Computed values

Compound  Symmetry  Case  Method  Remark  Computed band-gap energy [eV]  experimental value
TiPtSe2Te2  P-3m1  at 2 GPa  HSE06  -  0.0  -
ordered Al0.625Ga0.375N  P-4  -  HSE06@PBE  -  4.3  -
ordered WSe1.5Te0.5  P-3m1  under +3.6% shear between [1-100] and [11-20]  rVV10  -  0.6  -
In3Ag5S4  Cm  -  r2SCAN  doubtful: the gap is so narrow that the bands may be crossed or inverted  0.1  -
Zr4Al3C6  P6_3/mmc  +1.5% uniaxial deformation along [0001]  LDA  -  0.0  -
CuAlAsI  R3m  at the lattice parameters of CuAlAsBr  PBE+D3  -  0.0  -
CoCuGeSi  Pm  +1.6% uniaxial deformation along [010]  PBE  -  0.0  -
BaAgBi  P63/mmc  at 1.5 GPa  optB88-vdW  -  0.0  -
ordered Cd0.5Zn0.5Te  R-3m  -  RPBE  -  0.0  -
lambda-Ta2O5  Pbam  at 10 GPa  HSE06@PBE  -  4.1  Ta2O5 (phase not stated): band gap = 4.0 eV (n-type)
CdSc2SnO6  P-3m1  -  HSE06  -  1.5  -
Cu2InAlO4  P-3m1  -  PBE+D3(BJ)  -  0.6  -
MnGeO3 ilmenite  -  -  PBE+U  -  1.7  -
ZrSnCl8  P2  -  LDA  -  2.2  -
KCu2VSe4  Ama2  -2% (100) biaxial strain  PBE  -  0.8  -
orthorhombic NiGe  Pnma  +3.38% shear strain between [100] and [010]  PBEsol  -  0.0  -